Q: What does hybrid DFT (HSE06) give for a substitutional As atom in Ni (1 in 27) (remark: doubtful: it includes the strain energy of another functional's geometry)?
A: The substitutional energy is -1.78 eV.